DFT results

harmonic transition-state theory on r2SCAN+rVV10//rev-vdW-DF2 gives the reaction cyclo[CH2CH2CHCHCH]* → CpH* + H* on Si-terminated C49-TiSi2(021) (axes a < c < b) (remark: the same calculation in rev-vdW-DF2 missed its lab check on barriers) a log10 of the forward rate coefficient in s⁻¹ at 200 °C of 3.3, a log10 of the forward rate coefficient in s⁻¹ at 300 °C of 5.1, a log10 of the forward rate coefficient in s⁻¹ at 400 °C of 6.3 and a log₁₀(k_−1/s⁻¹), reverse step, per site with θ = 1 for each reacting adsorbate, T = 300 °C of 4.3.

harmonic transition-state theory on RPBE//rev-vdW-DF2 gives the reaction CCHCHCO* + O* → CCCHCO* + OH* on W(110) (remark: the barrier may be too low, as DFT didn't follow the whole path) a log10 of the site-normalized forward rate constant in s⁻¹ at unit coverages, 200 °C of -10.1, a log10 of the site-normalized forward rate constant in s⁻¹ at unit coverages, 300 °C of -6.0, a log10 of the site-normalized forward rate constant in s⁻¹ at unit coverages, 400 °C of -3.1 and a log₁₀(k_−1/s⁻¹), reverse step, per site with θ = 1 for each reacting adsorbate, T = 300 °C of 4.6.

harmonic transition-state theory on optB88-vdW//rev-vdW-DF2 predicts that the reaction Sc(MeCp)2* + H* → Sc(MeCp)* + MeCpH* on Al/Sc-terminated Al3Sc(111) (MeCpH: 1-methylcyclopentadiene) (remark: the same calculation in rev-vdW-DF2 missed its lab check on barriers; the surface itself rearranges; only an estimate, as no saddle converged) has a log10 of the site-normalized forward rate constant in s⁻¹ at unit coverages, 200 °C of -4.1, a log10 of the site-normalized forward rate constant in s⁻¹ at unit coverages, 300 °C of -1.3, a log10 of the site-normalized forward rate constant in s⁻¹ at unit coverages, 400 °C of 0.7 and a log₁₀(k_−1/s⁻¹), reverse step, per site with θ = 1 for each reacting adsorbate, T = 300 °C of 6.0.

harmonic transition-state theory on r2SCAN+rVV10//rev-vdW-DF2 gives the splitting of surface-bound Ta(CH3O)2 into surface-bound Ta(CH3O) and CH3O on the nitrogen-terminated (10-11) face of the epsilon phase of TaN (remark: the same calculation in rev-vdW-DF2 missed its lab check on barriers) a log10 of the forward rate coefficient in s⁻¹ at 200 °C of 3.8, a log10 of the forward rate coefficient in s⁻¹ at 300 °C of 5.4, a log10 of the forward rate coefficient in s⁻¹ at 400 °C of 6.6 and a log₁₀(k_−1/s⁻¹), reverse step, per site with θ = 1 for each reacting adsorbate, T = 300 °C of 5.2.

harmonic transition-state theory on RPBE//rev-vdW-DF2 predicts that the reaction IrO(cod)* → Ir(cod)* + O* on Ir(211) (cod: 1,5-cyclooctadiene) has a log10 of the forward rate coefficient in s⁻¹ at 200 °C of 10.9, a log10 of the forward rate coefficient in s⁻¹ at 300 °C of 11.4, a log10 of the forward rate coefficient in s⁻¹ at 400 °C of 11.7 and a log₁₀(k_−1/s⁻¹), reverse step, per site with θ = 1 for each reacting adsorbate, T = 300 °C of 2.3.

harmonic transition-state theory on optB88-vdW//rev-vdW-DF2 predicts that the decomposition of chemisorbed or physisorbed CH3CNCH to surface-bound CH2CNCH and H on Al/Ir-terminated IrAl(110) (remark: the same calculation in rev-vdW-DF2 missed its lab check on barriers) has a log10 of the forward rate coefficient in s⁻¹ at 200 °C of 0.5, a log10 of the forward rate coefficient in s⁻¹ at 300 °C of 2.5, a log10 of the forward rate coefficient in s⁻¹ at 400 °C of 4.0 and a log₁₀(k_−1/s⁻¹), reverse step, per site with θ = 1 for each reacting adsorbate, T = 300 °C of 4.8.

harmonic transition-state theory on optB88-vdW//rev-vdW-DF2 predicts that ring cleavage of surface-bound cyclo[CCHCH(O)CHCHCH] to give the open-chain species CHCCHCHCHCHO* on Ru(0001) (remark: the same calculation in rev-vdW-DF2 missed its lab check on barriers) has a log10 of the forward rate coefficient in s⁻¹ at 200 °C of 5.3, a log10 of the forward rate coefficient in s⁻¹ at 300 °C of 6.8, a log10 of the forward rate coefficient in s⁻¹ at 400 °C of 7.9 and a log₁₀ of the backward rate constant kb (s⁻¹) at 300 °C of 0.6.

harmonic transition-state theory on RPBE//rev-vdW-DF2 gives Rh(cyclo-CCH2CH2CHCHCH2CH2CH)* → Rh* + cyclo-CCH2CH2CHCHCH2CH2CH* on Rh(211) (remark: DFT didn't follow the whole path; the saddle is mainly another motion than the bond's breaking) a log10 of the forward rate coefficient in s⁻¹ at 200 °C of -7.0, a log10 of the forward rate coefficient in s⁻¹ at 300 °C of -3.5, a log10 of the forward rate coefficient in s⁻¹ at 400 °C of -1.1 and a log₁₀(k_−1/s⁻¹), reverse step, per site with θ = 1 for each reacting adsorbate, T = 300 °C of -0.2.

harmonic transition-state theory on rev-vdW-DF2 gives SiH3F_ad → SiH2F_ad + H_ad on RhSi(011) (MnP-type, Si-terminated, axes b < a < c) (remark: this method missed its lab check on barriers; no saddle was found on the path) a log10 of the forward rate coefficient in s⁻¹ at 200 °C of 11.0, a log10 of the forward rate coefficient in s⁻¹ at 300 °C of 11.7, a log10 of the forward rate coefficient in s⁻¹ at 400 °C of 12.2, a log₁₀(k_−1/s⁻¹), reverse step, per site with θ = 1 for each reacting adsorbate, T = 300 °C of 4.3 and a log10 of the reaction probability per incident gas molecule at 300 °C of -0.1.

harmonic transition-state theory on RPBE//rev-vdW-DF2 predicts that the reaction Rh(CH3)(CO)2* → Rh(CO)2* + CH3* on Al/Rh-terminated RhAl(110) has a log10 of the forward rate coefficient in s⁻¹ at 200 °C of 5.9, a log10 of the forward rate coefficient in s⁻¹ at 300 °C of 7.0, a log10 of the forward rate coefficient in s⁻¹ at 400 °C of 7.7 and a log₁₀(k_−1/s⁻¹), reverse step, per site with θ = 1 for each reacting adsorbate, T = 300 °C of 4.5.

harmonic transition-state theory on rev-vdW-DF2 predicts that loss of one F atom from adsorbed SiFI to the surface, forming SiI* and F*, on Si-terminated NbSi2(10-12) (remark: this method missed its lab check on barriers; the surface itself rearranges) has a log10 of the forward rate coefficient in s⁻¹ at 200 °C of 7.9, a log10 of the forward rate coefficient in s⁻¹ at 300 °C of 8.6 and a log10 of the forward rate coefficient in s⁻¹ at 400 °C of 9.2.

harmonic transition-state theory on RPBE//rev-vdW-DF2 predicts that the CH2C* → CHC* + H* step on the Si-terminated PtSi(011) slab (axes b < a < c) (remark: the surface itself rearranges) has a log10 of the forward rate coefficient in s⁻¹ at 200 °C of 5.5, a log10 of the forward rate coefficient in s⁻¹ at 300 °C of 6.9 and a log10 of the forward rate coefficient in s⁻¹ at 400 °C of 7.8.